the reaction Ru(cymene)(tmm)* → Ru(cyclo[C(CH(CH3)2)CHCHC(CH2)CHCH])(tmm)* + H* on Ru(0001) precovered with 1.9 tmm per nm², 1.59 nm² cell, cymene: p-cymene, tmm: trimethylenemethane by r²SCAN+rVV10//rev-vdW-DF2 (remark: the same calculation in rev-vdW-DF2 missed its lab check on clean surfaces' barriers; the barrier may be too high, as the path starts above the reactants' lowest state; it binds differently on the clean surface) -> energy of the transition state less that on the clean surface, both relative to the gas 1.19 eV
MoO₂I₂* + Si* → MoO₂I* + SiI* on Mo(110) predosed to 10.7 Si per nm², slab cell with a surface area of 1.12 nm² by rev-vdW-DF2 (remark: this method missed its lab check on clean surfaces' barriers; a lower path, on which other bonds change too, may exist; only an estimate, as no saddle converged; a reactant or product has no intact minimum; further bonds break past the saddle) -> energy of the transition state less that on the clean surface, both relative to the gas 2.60 eV
the reaction HCHO* → HCO* + H* on Rh(111) precovered with 1.3 hfac per nm², 1.57 nm² cell, hfac: hexafluoroacetylacetonate by r²SCAN+rVV10//rev-vdW-DF2 (remark: the same calculation in rev-vdW-DF2 missed its lab check on clean surfaces' barriers; the slab's lower magnetic state isn't used; the clean surface's cell may differ in width) -> energy of the transition state less that on the clean surface, both relative to the gas -0.05 eV
reaction Al(CH3)2Cl* → Al(CH3)Cl* + CH3* on Al/Ni-terminated NiAl(110) precovered with 2.4 dmap per nm², 1.64 nm² cell, dmap: 1-dimethylamino-2-propoxide by RPBE//rev-vdW-DF2 (remark: the layer has a lower arrangement that the search missed; the barrier may be too high, as the path starts above the reactants' lowest state; the layer rearranges into a higher form than its reference, and a lower one may exist; the clean surface's cell may differ in width) -> energy of the transition state less that on the clean surface, both relative to the gas 0.61 eV
CH₃CH(CH₃)OH* dissociation to CH₃CH(CH₂)OH* and H* on the Ir(111) surface with 1.9 preadsorbed EtCp ligands per nm², slab cell with a surface area of 1.61 nm² by optB88-vdW//rev-vdW-DF2 (remark: the same calculation in rev-vdW-DF2 missed its lab check on clean surfaces' barriers; it binds differently on the clean surface; the clean surface's cell may differ in width) -> energy of the transition state less that on the clean surface, both relative to the gas 0.25 eV